Formula  Space group  System  Functional  EA [eV]
Ga6Se3TeS2  -  2D slab  PBE+D4  3.6
GaAlInP3  P3m1  (11-20) surface, film thickness 7.9 Å  PBEsol  4.2